First-principles data

adsorbate-free Co (0001) facet, surface Co atom (bonded to 9 Co, and to C and Co of the adsorbate; level with the adsorbate-free surface's top heavy atom; one of 3 alike) beside the adsorbed product of the step CCTBA → CO* + C11H10Co2O5* (CCTBA dissociates at its Co-C bond), surface coverage 1.19 nm⁻² | r²SCAN on r²SCAN+rVV10 geometries (remark: the product may have lower forms) | Bader charge of Co (ground state): 0.04 e | Bader charge of Co (with the core hole, counting its charge): -0.06 e | local spin moment of Co (ground state): 1.59 μB | local spin moment of Co (with the core hole): 0.36 μB | range of the initial-state Co 2p3/2 shifts over the like atoms (highest less lowest): 0.11 eV